DFT results

[PBEsol] Mn3Sn (space group P63/mmc), (0001) surface, 8.5 Å film: WF = 4.5 eV
[TASK] Ca8Mg2Rh, slab cut parallel to the (001) plane, about 13 Å thick (on the ordered crystal's own axes): WF = 2.7 eV
[TM] Ir7Rh2 (space group No. 162), (11-20)-oriented surface, 9.4 Å film: WF = 5.2 eV
[HSE06] CaLaCuGa (space group No. 216), (110)-oriented surface, 10.2 Å film: WF = 3.0 eV
[r2SCAN] Y2InN (space group No. 63), (001)-oriented surface, 7.2 Å film: WF = 3.0 eV
[PBEsol] Hf3Ge2 (space group No. 127), (101)-oriented surface, 8.1 Å film: WF = 3.9 eV
[LDA] Sc3CoCu2 (space group No. 65), (010)-oriented surface, 20.2 Å film: WF = 3.8 eV
[PBEsol] HfTiN2 (space group R-3m), (11-20) surface, 4.6 Å film: WF = 3.4 eV
[rVV10] MgPt3O8 (space group R-3m), sheet, 1 layer: WF = 7.5 eV
[PBEsol] Sc4Zr5 (space group No. 139), (110)-oriented surface, 13.5 Å film: WF = 3.3 eV
[r2SCAN+D3(BJ)] ScNbB3 (space group No. 63), (001)-oriented surface, 7.8 Å film: WF = 3.8 eV
[r2SCAN] TaMoS2Se2, P substituting for S (next to 2 Mo and 1 Ta) in a sheet, 1 in 12 (remark: doubtful): WF = 5.7 eV
[HISS] Ag2CuAl2 (space group No. 160), (11-20)-oriented surface, 8.6 Å film: WF = 4.1 eV
[HISS] TiCo (space group No. 62), (100)-oriented surface, 5.2 Å film: WF = 3.5 eV
[r2SCAN+rVV10] BaNi2Ge (space group R-3m), (11-20) surface, 4.1 Å film: WF = 3.0 eV
[HSE06] Ta2Nb2C3, slab cut parallel to the (11-20) plane, about 8 Å thick (on the ordered crystal's own axes), with Ti for the outermost Ta: WF = 3.3 eV